Zr2Nb2Cr5Mn3 (#194) was studied in DFT-PBE, where its net magnetic moment μ equals 0.24 μB per atom.

FeCo3S8 (#148) was studied in DFT-r2SCAN, where its net magnetic moment μ equals 0.24 μB per atom.

Within r2SCAN+rVV10, BiNi (#194) (at the lattice parameters of BiPd) is found to have a net magnetic moment μ of 0.00 μB per atom.

Within DFT-PBE, perovskite-type Mn4C (-3% biaxial (111) strain at constant perpendicular cell length) (remark: doubtful) is found to have a net magnetic moment μ of 0.05 μB per atom.

Within PBE+U, Mg4GdZn8 (#12) is found to have a net magnetic moment μ of 0.00 μB per atom.

NbNiSi (#62) was studied in DFT-PBE, where its net magnetic moment μ equals 0.00 μB per atom.

Within DFT (LDA), TlMnLaMoO6 (#216) is found to have a net magnetic moment μ of 0.37 μB per atom.

Within WC, MnFePdPt (#25) (remark: not the ground state) is found to have a net magnetic moment μ of 1.82 μB per atom.